Simulation summary

Crystal, Symmetry, System, Theory, Remark, net spin within the atom's Voronoi cell [electrons]
β-Ga2O3, -, "F_O–Li_Ga center, charge +1, spin 1, on the Ga site with 4 O at a mean 1.84 Å and the O site with 3 Ga at a mean 1.91 Å, about Cs symmetry, nucleus: Ga with 4 O at 1.82 to 1.89 Å, 1.89 Å from the atom with the most spin, mean of 2 alike", DD-PBE0 on HSE06 geometries, -, -0.006
monoclinic HfO2, P21/c, "S on O's site next to W on Hf's site, charge +1, spin 1/2, on the O site with 4 Hf at a mean 2.20 Å, about C1 symmetry, nucleus: Hf with 6 O at 2.00 to 2.36 Å and 1 S at 2.48 Å, 3.77 Å from the atom with the most spin", PBEsol on HSE06 geometries, -, 0.013
diamond cubic Si, -, "Re_i, charge 0, spin 1/2, about D2 symmetry, nucleus: Si with 4 Si at 2.35 to 2.36 Å, 4.5 Å from the atom with the most spin, mean of 4 alike, the lower in axial coupling's size of 2 such", PBEsol on HSE06 geometries, not a gapped ground state in this method, 0.007
sapphire (Al2O3), -, "La_Al–Cu_i center, charge +3, spin 1, about C1 symmetry, nucleus: La with 9 O at 2.12 to 2.89 Å, part of the defect, 4.09 Å from the atom with the most spin", r2SCAN on HSE06 geometries, -, 0.005